Simulation summary

PBEsol run on Zn_2/graphene, lowest-energy structure found, unreacted with the surface (remark: the same calculation in r2SCAN+rVV10 missed its lab check) finished: island binding energy per atom with respect to well-separated adatoms (> 0 if bound) = 0.06 eV, dissociation energy for loss of one atom as an isolated adatom = 0.13 eV, energy per atom above the bulk-metal reference = 1.47 eV, energy released per atom on forming the adsorbed cluster from free gas-phase atoms (positive if exothermic) = 0.11 eV
LAK on r2SCAN geometries run on amorphous indium gallium zinc oxide with an atomic ratio of In:Ga:Zn = 5:1:6, O atom (bonded to 1 In and 3 Zn; 3.37 Å from the defect) at an O vacancy holding one H (charge -1; as H on metal; the missing O was bonded to 3 In and 1 Zn; nearest metals Zn at 1.7 Å, In at 1.9 Å, In at 2.7 Å, Zn at 3.1 Å and In at 3.2 Å) (remark: such values missed their lab check; a learned potential made the glass; metals trap two of the electrons, and in HSE06 such forms are almost never as stable as charge +1) finished: ¹⁷O quadrupolar coupling constant C_Q = -1.80 MHz
r2SCAN+rVV10 run on h-BN-like bulk Al0.75Sc0.25N (layers kept flat) with 8.33% cation-site Be and 8.33% anion-site O substitution, zero pressure, one Al32Sc12Be4N44O4 SQS finished: cell volume normalised by the number of cation sites = 20.92 Å³, c-to-a ratio = 1.286
r2SCAN run on elemental silicon (Fd-3m), He interstitial at the 30° Shockley partial dislocation, Burgers vector 1/6⟨112⟩, line along ⟨110⟩, glide plane (111), core structure: glide set, with its core atoms paired along the line, one defect per 15.4 Å of line finished: nearest-neighbor distance of He in bulk, q = 0 = 2.40 Å, Löwdin atomic charge on He in the bulk (q = 0) = 0.06 e, defect-induced volume change upon relaxation in the bulk, charge 0 = 4.4 Å³
rev-vdW-DF2 run on H adatom on Rh(111) precovered with 5.0 I atoms per nm², lateral cell area: 1.01 nm² finished: shortest adsorbate-to-substrate H–Rh bond distance = 1.78 Å
BEEF-vdW on rescaled rev-vdW-DF2 geometries run on In substituting for one Si atom in the top layer of Si/Ti-terminated Ti5Si3(0001), In does not stay on-site when relaxed (remark: the same calculation in rev-vdW-DF2 missed its lab check on pure metals; reference state: run without spin, though it may be magnetic) finished: energy of the impurity at this site relative to the same kind of site 5.1 Å deep (negative means more stable here) = -1.37 eV
ωB97M-V//ωB97X-D3(BJ) run on gas-phase dissociative ionization e⁻ + CoCp(thf) → Co(thf) + Cp⁺ + 2 e⁻, thf: tetrahydrofuran (remark: not checked against measurements) finished: thermochemical onset at 0 K = 11.69 eV
r2SCAN with semicore states run on a-Ga-Zn-O (cation ratio Ga:Zn = 2:1), Ga atom (bonded to 4 O at 1.80 to 1.95 Å), pristine, quenched model 7 (remark: such values missed their lab check; a learned potential made the glass) finished: ⁷¹Ga C_Q = 22.6 MHz
optB86b-vdW on r2SCAN geometries run on TiC (Fm-3m), Be migration by the vacancy mechanism, on C's site, paired with a vacancy of C (remark: the same calculation in r2SCAN missed its lab check) finished: diffusion activation energy at constant vacancy concentration = 2.00 eV
TASK on r2SCAN geometries run on GaN:In (P63mc, [In] = 2.7×10²¹ cm⁻³, 6.25% of Ga sites), non-SOC calculation, ordered array of neutral impurities, host at its undoped r2SCAN lattice constants (remark: not checked against measurements) finished: energy shift upon doping of the lowest component of the split valence band maximum = -0.428 eV, lowest-sublevel spectral weight of the split valence band edge Ev = 7 %, ΔE on doping of the 2nd-lowest split VBM level = 0.072 eV, spectral weight (SW) of the second lowest of the levels split from the top of the valence band = 90 %
r2SCAN run on amorphous indium gallium zinc oxide with an atomic ratio of In:Ga:Zn = 3:1:2, In atom (bonded to 6 O; to 5 O without the defect; 3.98 Å from the defect) at an O vacancy holding two H (charge +2; as one H on metal and a hydroxyl; the missing O was bonded to 4 In; nearest metals In at 2.1 Å, In at 2.3 Å, In at 2.3 Å, In at 2.6 Å and Ga at 3.5 Å) (remark: such values missed their lab check, which had only other elements; a learned potential made the glass) finished: ¹¹⁵In quadrupole coupling C_Q (eQV_zz/h) = 127 MHz, asymmetry ηQ of the quadrupole coupling tensor = 0.38
r2SCAN+rVV10 run on one adsorbed C atom on the bare (110) surface of NiAl (remark: this method missed its lab check on barriers) finished: Ed (hopping, easiest direction) = 1.880 eV
r2SCAN run on amorphous indium gallium zinc oxide with an atomic ratio of In:Ga:Zn = 3:2:1, O atom (bonded to 1 In, 1 Ga and 1 Zn; 3.15 Å from the defect) at interstitial H (charge -1; as a hydroxyl; nearest metals Ga at 2.3 Å, In at 2.3 Å, In at 2.6 Å, In at 2.9 Å and Ga at 2.9 Å) (remark: not checked against measurements; a learned potential made the glass; it may ionize in a larger cell; metals trap two of the electrons, and in HSE06 such forms are almost never as stable as charge +1; without the cell's charged background, about 0.2 eV higher per unit of positive charge; with the core hole its sign may differ) finished: O 1s BE shift (initial state only) vs. mean O BE of the defect-free film = -0.09 eV, initial-state O 1s core-level binding energy shift relative to the same atom in the defect-free structure = 0.19 eV
ωB97M-V//r2SCAN+rVV10 run on atomic N adsorbed on hydroxylated α-Al2O3(0001), with 5.1 terminal OH and 5.1 bridging OH per nm², coverage 0.73 per nm² (remark: not checked against measurements; at best metastable, as a reacted form is lower in r2SCAN+rVV10) finished: adsorption energy (negative if bound) = -0.08 eV, adsorption energy E_ads, with ½ E(N2) as the adsorbate reference = 4.93 eV
rev-vdW-DF2 run on SiH2Cl2 adsorbed on Ru/Si-terminated CsCl-type RuSi(110) precovered with 6.2 CO per nm², 0.97 nm² cell (remark: this method missed its lab check on clean surfaces; an adsorbed state may be short-lived; it may split as it lands) finished: adsorption energy penalty vs. the clean surface (positive = weaker binding) = 0.56 eV
DD-RSH-CAM run on ordered Ga0.75Al0.25P (P-43m), N(P), atomically ordered alloy finished: nearest-neighbor N-Al distance (charge state 0) = 1.95 Å, off-centre displacement of the N atom at charge 0 = 0.04 Å
LAK ΔSCF on r2SCAN geometries run on Mo(110)/amorphous Al2O3/Mo(110) stack, Al atom (bonded to 4 O at 1.75 to 1.82 Å; 3.1 Å into the amorphous Al2O3 from the electrode's outer plane) in a stack (remark: atoms' shifts narrowly missed their lab check; one small model of the interface; the stack has a lower, rebuilt form; the oxide's binding energies are probably too high) finished: Al 2p XPS peak position in binding energy (EF = 0, calibrated to one measured peak) = 75.32 eV
binary-encounter-Bethe (BEB) theory on G0W0 levels//ωB97X-D3(BJ) run on gaseous BCl2(NH2), name: aminodichloroborane (remark: this method missed its lab check) finished: maximum total electron-impact ionization cross section = 11.1 Å²
r2SCAN+rVV10 run on low-cristobalite SiO2(101) surface with 4.9 F per 100 Å², etch step (*O)SiF3 + ClF3(g) → *OClF2 + SiF4(g) (ClF3 breaking the last Si-O back bond; once the site has reacted with 2 HF), 1.63 nm² slab model finished: highest occupied orbital energy of the initial slab on the absolute vacuum scale = -9.17 eV, lowest unoccupied level of the slab relative to the vacuum level before reaction = -2.26 eV
PBEsol on HSE06 geometries run on wurtzite AlN (P63mc), Co on Al's site, charge 0, spin 2, about Cs symmetry, nucleus: Al with 4 N at 1.88 to 1.90 Å, 3.13 Å from the atom with the most spin, mean of 2 alike (remark: not a gapped ground state in this method; the isotropic part lacks core polarization) finished: a_iso(²⁷Al) = 2.61 MHz, ²⁷Al dipolar hyperfine coupling b (A∥ = a_iso + 2b) = 0.72 MHz
r2SCAN run on a Si dangling bond (backed by three Si) near the interface of HfO2 on Si(001), 0.7 Å into the Si from interface 2, the lower (001) face of Si against HfO2, total charge 0, reaction: Si-H + H2O → Si-OH + H2 (remark: one path at one site in one model; an end point may not be fully relaxed; more than one step, with one saddle converged; not checked against measurements) finished: forward activation energy = 0.75 eV
r2SCAN-D4/SMD//B3LYP-D4 run on aqueous oxidation of the Ge-Ge bond of Ge(OGeH3)2(GeH3)-GeH3 (a cluster model of germanium under its native oxide) by peracetic acid, 3 more waters included explicitly, 1 mol dm⁻³ etchant, oxidation proceeds stepwise (remark: this method missed its lab check) finished: G_rel of the reactant complex (RC) at 25 °C, with the infinitely separated reactants set to zero = 10.9 kJ mol⁻¹, free energy of activation from the separated reactants to the first transition state at 25 °C (Ge–O bond formation with 4 hydrogen transfers) = 58.6 kJ mol⁻¹, G(adduct intermediate) − G(separated reactants) at 25 °C = 31.5 kJ mol⁻¹, Gibbs energy of the second transition state relative to the separated reactants, 2 Ge-O bonds form, Ge-Ge breaks and O-O breaks, 25 °C = 54.4 kJ mol⁻¹, G(product complex) − G(separated reactants) at 25 °C = -360.1 kJ mol⁻¹
r2SCAN+rVV10 on rescaled rev-vdW-DF2 geometries run on inward diffusion of P at the Mo(110) surface, 1.8 P atoms/nm², from its most stable site on the surface to that up to 2.15 Å deep (remark: not checked against measurements; the saddle leads to a state with a displaced host atom) finished: effective barrier for the overall process, ZPE not included = 6.81 eV
HSE06 run on hexagonal lanthanum(III) oxide (P-3m1), Zn(La), charge -2, spin 1/2, about Cs symmetry, nucleus: O with 1 Zn at 2.14 Å and 3 La at 2.40 to 2.43 Å, 2.14 Å from the atom with the most spin, mean of 3 alike (remark: this charge is never the stable one) finished: Np↑ − Np↓ in the atom's PAW sphere = 0.030 electrons